PBEsol gives TaMo2Pt (space group P42/mmc) an enthalpy of formation of -0.22 eV atom⁻¹.
PBEsol predicts that CaNiBN (space group P4/nmm) has an enthalpy of formation of -0.94 eV atom⁻¹.
PBEsol gives Ta2MoN3 (space group P-6) an enthalpy of formation of -0.97 eV atom⁻¹.
PBEsol predicts that Ti3AlC (space group Pm-3m) has an enthalpy of formation of -0.64 eV atom⁻¹.
PBE+D3(BJ) predicts that CaAu5 (space group F-43m) (remark: doubtful: it includes the strain energy of another functional's geometry) has an enthalpy of formation of -0.40 eV atom⁻¹.
BLYP gives NiCuAl (space group I4mm) an enthalpy of formation of -0.34 eV atom⁻¹.
PET-OMat-S (machine-learned potential) predicts that Zr2CN (space group R3m) has an enthalpy of formation of -0.94 eV atom⁻¹.
r2SCAN predicts that Ta2VB6 (space group R-3m) has an enthalpy of formation of -0.68 eV atom⁻¹.
PBEsol predicts that Mo2RhAl5 (space group P4/mmm) has an enthalpy of formation of -0.23 eV atom⁻¹.
PBEsol gives TiNb2N3 (space group P-6m2) an enthalpy of formation of -1.42 eV atom⁻¹.
MACE-MPA-0 (machine-learned potential) predicts that Ni3AgIn2 (space group P-6m2) has an enthalpy of formation of -0.05 eV atom⁻¹.
r2SCAN gives B1 ZrN an enthalpy of formation of -1.94 eV atom⁻¹. Experiment gives it a formation enthalpy of -87 kcal/mol (298 K).